optB88-vdW run on MoWO5 (I4mm) finished: cell volume per atom = 17.9 Å³/atom
DFT (PBEsol) run on KBiF₆ (P4₂/mcm), at 4 GPa finished: a-axis length = 5.267 Å, lattice constant c = 8.971 Å, mass per unit volume = 4.831 g cm⁻³, avg. NN distance rNN = 2.060 Å, distance from fluorine to the closest atom in its first coordination shell = 1.999 Å, longest F bond length in the first coordination shell = 2.025 Å